formula & symmetry & method & electron band mass [m_e] \\
\hline
monoclinic Cu$_{2}$MgSeSiTe$_{3}$ & Cm, No. 8 & BLYP & 0.11 \\
rhombohedral Ge$_{2}$NiPtZr$_{2}$ & R3m, No. 160 & PBEsol & 1.30 \\
Be2AuGaSe4 & I-42m & v2-sregTM & 0.16 \\
MgCd3SeS3 & Amm2 & r²SCAN & 0.17 \\